Simulation summary

IrIn<sub>2</sub> (space group I4/mcm, #140); r²SCAN; Ir–In nearest-neighbor distance 2.78 Å
Cs3TlIn2Br6 (space group C2/m); r²SCAN+rVV10; In–Br nearest-neighbor distance 3.33 Å; Tl–Br nearest-neighbor distance 3.34 Å; Cs–Br nearest-neighbor distance 3.56 Å
V<sub>2</sub>WGe<sub>6</sub> (space group C222, #21); r²SCAN; minimum Ge–Ge interatomic distance 2.57 Å; V–Ge nearest-neighbor distance 2.60 Å; W–Ge nearest-neighbor distance 2.64 Å
NaCrVF<sub>6</sub> (space group P-31c, #163); r²SCAN+U; Cr–F nearest-neighbor distance 1.92 Å; V–F nearest-neighbor distance 2.08 Å; Na–F nearest-neighbor distance 2.31 Å